DFT results

beta-NaFeO2-type ZnGeN$_{2}$ by r2SCAN+SOC (remark: doubtful: it includes the strain energy of another functional's geometry) → E − E(Ima2) -468.6 meV/atom